Computed values

Compound	Symmetry	System	Theory	Remark	Result	experiment
MoVC₂	#164	-	LDA	-	volume 9.5 Å³/atom	-
Ba₅Au₂Ga	#69	Ag_Au defect, 1 in 8	AM05	doubtful: it includes the strain energy of another functional's geometry	substitution energy 0.95 eV	-
V3IrRh	Cmmm	-	MS-PBEl	doubtful: it includes the strain energy of another functional's geometry	energy of mixing from V3Rh2 and V3Ir2 in the I4/mmm structure -6.324 meV/atom	-
Ti3AgCu4	Pmm2	neutral Ti vacancy (next to 8 Cu and 4 Ti), 32-atom cell, from the pure elements	PBEsol	-	formation energy 1.94 eV	-
ZrTa₂NbN₄ (110)	#99	8.8 Å film	r2SCAN+D3(BJ)-ATM+SOC	doubtful: it includes the strain energy of another functional's geometry	surface energy 1.62 J/m2	-
Ta4Nb2MoWCo4	Amm2	-	r²SCAN	-	mean distance from W to its 15 nearest neighbours 2.948 Å	-
IrAu₂Zn₅	#69	-	LDA	-	density of states within about 0.4 eV of the Fermi level 0.273 states/eV per atom	-
CoSO4	Pnma	P substituting for O (3-fold site), 1 in 32	PBEsol	not the ground state	substitution energy 3.46 eV	-
Pt2NiIn4	R-3m	(10-11) surface, 3.6 Å film	PBEsol	-	work function 4.14 eV	-
Mg2La3Ag	P4/mmm	Cu substituting for Ag, 1 in 4	r2SCAN+SOC	-	density of states within about 0.4 eV of the Fermi level 0.991 states/eV per atom	-
ferroelectric LiNbO₃	#161	Se_O defect, 1 in 24	HSE06	doubtful: the cell isn't fully relaxed	substitution energy 5.21 eV	-
Hg₅ZnSeTe₅	#1	v_Hg (q = 0) defect (site 2 of 5), 36-atom cell, from the pure elements	HSE06	doubtful: it includes the strain energy of another functional's geometry	formation energy 2.13 eV	-
quartz (SiO₂)	#154	Fe_Si defect, 1 in 9	HSE06+SOC	-	calculated widest gap near the Fermi level 2.399 eV; calculated gap between filled and empty levels 2.131 eV; net spin moment of the cell 3.998 μB; largest spin moment on one atom 3.437 μB; largest orbital moment on one atom, in size 0.007 μB	undoped SiO2 (α-quartz, P3121): band gap = 8.9 eV
Rb₄SSe	#166	-	r²SCAN	-	mean electron effective mass 0.34 m_e	-
B2 RuAl	#221	-	r²SCAN	doubtful	density of states within about 0.4 eV of the Fermi level 0.677 states/eV per atom	-
Sr3CaHf4O12	Pm	Ti substituting for Hf (site 2 of 2), 1 in 8	r²SCAN	-	calculated widest gap near the Fermi level 3.681 eV; calculated gap between filled and empty levels 3.681 eV	-